Simulation summary

copper monoselenide [#12] by OFR2 -> density of states within about 0.2 eV of the Fermi level 0.377 states/eV per atom, mean Fermi velocity 5.338 10⁵ m/s
tetragonal Mo2B [I4/mcm] by hybrid DFT (HSE06) -> density of states within about 0.2 eV of the Fermi level 0.497 states/eV per atom
RuP [Pnma] by DFT (LDA) -> density of states within about 0.2 eV of the Fermi level 0.567 states/eV per atom
Mn4PAs3 [#6], ε_[001] = +3.6%, uniaxial by DFT (r2SCAN) -> density of states within about 0.2 eV of the Fermi level 0.579 states/eV per atom, spin polarisation near the Fermi level -11.86 %, largest spin moment on one atom 2.437 μB
Mo-Ni compound MoNi5 [#189], pressure: 10 GPa by DFT (r2SCAN) -> density of states within about 0.2 eV of the Fermi level 1.055 states/eV per atom
V2Re7 [P-3m1], -1.6% biaxial strain in the (0001) plane by DFT-PBEsol -> density of states within about 0.2 eV of the Fermi level 0.774 states/eV per atom, energy relative to the unstrained cell 13.64 meV/atom, mean in-plane stress, positive in tension -9.957 GPa
SnCd4Se4Te [#160], (0001) in-plane biaxial strain of +2.4% by DFT (r2SCAN) -> density of states within about 0.2 eV of the Fermi level 0.126 states/eV per atom, energy relative to the unstrained cell 8.055 meV/atom, mean in-plane stress, positive in tension 2.266 GPa
SrCu2GeSb2 [#164], +2% biaxial strain parallel to (0001), zero out-of-plane strain by DFT-PBEsol -> density of states within about 0.2 eV of the Fermi level 0.155 states/eV per atom, energy relative to the unstrained cell 8.791 meV/atom, mean in-plane stress, positive in tension 3.061 GPa
W2TaSe4Te2 [#156] by hybrid DFT (HSE06) -> density of states within about 0.2 eV of the Fermi level 0.459 states/eV per atom
Hf2FeSi (hafnium iron silicide) [#38] by DFT (r2SCAN) -> density of states within about 0.2 eV of the Fermi level 0.559 states/eV per atom, mean Fermi velocity 2.792 10⁵ m/s
HfZrW2Si4 (hafnium zirconium tungsten silicide) [#47] by DFT-PBEsol -> density of states within about 0.2 eV of the Fermi level 0.559 states/eV per atom
Ag2MoBr6 (silver molybdenum bromide) [#148], ε_[11-20] = -0.5%, uniaxial by r2SCAN+rVV10 -> density of states within about 0.2 eV of the Fermi level 0.556 states/eV per atom, spin polarisation near the Fermi level 96.13 %, largest spin moment on one atom 2.078 μB, energy relative to the unstrained cell 0.070 meV/atom, uniaxial stress, positive in tension -0.129 GPa